DFT results

Crystal; Space group; Case; Method; Work of adhesion to Ni(111) (PBEsol) [J/m2]; W_ad/W_coh with Ni(111) (PBEsol)
theta-TaN; P-6m2; partner: Ni(111), face: (1 0 0); GGA-PBEsol; 5.81; 1.25